First-principles data

crystal  symmetry  theory  rate of change of the band gap with pressure [meV/GPa]  calculated band-gap deformation potential dE_g/d ln V [eV]  calculated volume deformation potential of the minimum direct band gap [eV]  modulus of hydrostatic compression [GPa]
BaPtS2  Cmcm  r²SCAN+rVV10  -135  6.25  6.25  46.4